Calculated properties

Task: estimate the r2SCAN result for the recoil ejection of F from the surface of aminated monoclinic HfO2(001), with 3.8 bridging NH2 and 3.8 bridging OH per nm², then modified (added HF: 5.7 per nm²) (kick along the outward normal to the F atom, which has 1 F-Hf bond to the surface and lies 2.32 Å below the highest atom, 1.06 nm² cell at 0 K) (remark: on a coarse k-mesh that may miss the band edges).
Answer: theoretical VBM–CBM gap of the slab before the recoil kick 4.29 eV